First-principles data

Calculations on V_O near an interface of HfO₂/SiO₂/Si(001) (1.1 Å into the amorphous SiO2 from interface 1, the upper (001) face of Si against SiO2, total charge 0, reaction: Si-Si + HF → Si-F + H-Si) with RPBE (remark: one path at one site in one model; may include a change elsewhere in the stack; not checked against measurements) yield an energy of the initial state relative to the neutral site alone and HF in the gas of 0.07 eV, an energy of the transition state relative to the neutral site alone and HF in the gas of 1.18 eV and an energy of the final state relative to the neutral site alone and HF in the gas of -1.51 eV. With RPBE ΔSCF on r2SCAN+rVV10 geometries, we obtain for a Si atom (in H2ISi; bonded to 2 H and I, and to Ta of the surface) of reacted SiH2I2 (split into H2ISi (on Ta) and I (on Ta)) on adsorbate-free cubic-phase TaN(100) with structural distortion (coverage 0.65 per nm²) (remark: not checked against measurements; the thin slab distorts; the surface is metastable, as it has a lower form; the slab is probably too thin, so it may be 0.4 eV off; other products may be lower) a core-level Si 2p3/2 binding-energy shift (relative to Si bonded to 2 H and 2 I in gaseous SiH2I2, after adding the adsorbate-free surface's work function) of -4.53 eV. Calculations on the Ge + Pb system (two neutral atoms in free space) (lowest electronic state found, relative to the separate atoms) with scalar-relativistic ωB97M-V (remark: not checked against measurements) yield an interaction energy (0.8 Å apart) of 579.8 eV, an interaction energy (0.9 Å apart) of 355.5 eV and an interaction energy (1 Å apart) of 219.2 eV. Calculations on near-interface Zn_Hf in an a-HfO₂/a-InGaZn₄O₇ stack (1.0 Å into the amorphous HfO2 from interface 1, at a site bonded to 5 O) with r2SCAN (remark: one site in one model; the same calculation in HSE06 missed its lab check) yield an effective correlation energy U (charge +1) of 0.10 eV, an effective correlation energy U (charge 0) of 0.30 eV and an effective correlation energy U (charge -1) of -0.10 eV.